Calculated properties

Ga3Al3As4Sb2 (Cm, no. 8) / PBE / electron effective mass m*: 0.05 m₀
yttrium scandium indium nitride YScInN3 (I4mm, no. 107) / PBE (remark: doubtful) / electron effective mass m*: 0.31 m₀
lithium cadmium phosphide Li4CdP2 (R-3m, no. 166) / r2SCAN / electron effective mass m*: 0.54 m₀
Cd4TeS3 (P-43m) / PBEsol+D3(BJ) / electron effective mass m*: 0.10 m₀
aluminum tantalum niobium oxide Al2TaNbO8 (Cm, no. 8) / LDA / electron effective mass m*: 1.35 m₀
ordered Mg0.2Zn0.8S (R3m, no. 160) / PBE / electron effective mass m*: 0.18 m₀
ordered Sb2Se1.5Te1.5 (P2/m, no. 10), nanosheet, 1-layer-thick film / rev-vdW-DF2 (remark: doubtful: the gap is so narrow that the bands may be inverted) / electron effective mass m*: 0.11 m₀
cesium rubidium cadmium bromide CsRbCd2Br6 (Fm-3m, no. 225) / PBEsol / electron effective mass m*: 0.14 m₀
CdGeI4 (Pm) / PBE+D3(BJ) / electron effective mass m*: 0.63 m₀
GeSn4SiN8 (Pm, no. 6) / PBEsol / electron effective mass m*: 0.17 m₀
ordered In0.75Ga0.25Te (Pm, no. 6), nanosheet, 1-layer-thick film / r2SCAN+rVV10 / electron effective mass m*: 0.21 m₀
Sb2SeTe2 (R3m), sheet, 1 layer / PW91 / electron effective mass m*: 0.11 m₀
YLaO2I2 (Imma, no. 74) / PBE+D3(BJ) (remark: doubtful) / electron effective mass m*: 1.00 m₀
B12P6As3BiSb2 (Pm) / GFN1-xTB (tight binding) / electron effective mass m*: 0.52 m₀
Na2TaNbO6 (C2) / LDA (remark: doubtful) / electron effective mass m*: 2.22 m₀
Al2In2AsP2Sb (Pm, no. 6) / PBEsol / electron effective mass m*: 0.08 m₀
BiSi2TaO8 (I-4m2) / LDA / electron effective mass m*: 1.18 m₀
Y2GeSiO7 (Cm, no. 8) / r2SCAN / electron effective mass m*: 0.49 m₀
indium gallium aluminum oxide InGaAl2O6 (R3, no. 146) / PBEsol+D3(BJ) / electron effective mass m*: 0.31 m₀
ZnCd3Te2S2 (Cmm2, no. 35) / PBEsol+U / electron effective mass m*: 0.07 m₀
cadmium mercury zinc sulfide CdHgZn2S4 (Pm, no. 6) / LDA / electron effective mass m*: 0.09 m₀
barium strontium chloride BaSr2Cl6 (P-6, no. 174) / rSCAN / electron effective mass m*: 0.58 m₀
lanthanum scandium indium oxide La2ScInO6 (P2_1/c, no. 14) / r2SCAN (remark: doubtful) / electron effective mass m*: 1.39 m₀
indium gallium aluminum phosphide InGaAl8P10 (Pm, no. 6) / PBE (remark: doubtful) / electron effective mass m*: 0.35 m₀
In2SeS (R3m), sheet, 1 layer / LDA / electron effective mass m*: 0.20 m₀
lanthanum scandium aluminum oxide La2ScAlO6 (R-3, no. 148) / LAK (remark: doubtful) / electron effective mass m*: 2.63 m₀
magnesium zinc oxide Mg4Zn3O7 (C2/m, no. 12) / r2SCAN+D3(BJ)-ATM / electron effective mass m*: 0.31 m₀
NaLiTaNbO6 (R3) / r2SCAN (remark: doubtful) / electron effective mass m*: 2.40 m₀
3R-MoSSe, nanosheet, 2 ML / PBE+D3(BJ) (remark: doubtful) / electron effective mass m*: 0.55 m₀
Al2Ga2SiO8 (C2/m, no. 12) / PBE / electron effective mass m*: 0.37 m₀
hafnium oxide HfO2 (P4_2/nmc, no. 137) / PBEsol (remark: doubtful: the result may have an error that comes from the set-up or the analysis) / electron effective mass m*: 0.84 m₀
2H-WSSe, nanosheet, 3 ML / GLLB-SC (remark: doubtful) / electron effective mass m*: 0.61 m₀